First-principles data

Ti3Al5 (space group Cmmm) by DFT-r2SCAN -> bulk modulus B 116 GPa
Ca2Ga2O5 (space group Ima2), (100) facet by DFT-r2SCAN (remark: on (100), next to Ca and O) -> dissociative adsorption barrier of gas-phase H2 (r2SCAN) 0.163 eV, dissociation barrier of adsorbed H2 (r2SCAN) 0.27 eV, r2SCAN transition-state energy for H2 dissociation 0.16 eV
ordered In2Se2.5S0.5 (space group C2/m) by DFT-HSE06 -> calculated E_gap 0.30 eV
Ag8Pd(BC4N4)7(CN)4 (space group P1) by DFT-HSE06 -> calculated min. direct gap 0.07 eV